First-principles data

[r2SCAN-D4/SMD//B3LYP-D4] aqueous-phase H2O2 oxidation of the Si-Si bond in a Si(SiH3)(SnH3)(OH)-SiH3 cluster representing SiGeSn, single-step oxidation in 1 M etchant, 3 extra water molecules treated explicitly (remark: this method missed its lab check; the change with temperature is unreliable; a lower path may exist): log10 of the pseudo-first-order Eyring rate constant per bond in s⁻¹ at 80 °C and 1 mol/L etchant = -0.3
[HSE06 on r2SCAN+rVV10 geometries] HfO2:Ba (Pca2₁, 3.12% cation-site substitution, 1.56% of O sites vacant for charge balance), (001) film, -1% biaxial strain, Hf31BaO63 SQS cell, homogeneous polarization switching via the tetragonal phase: computed bandgap energy (at the transition state) = 5.64 eV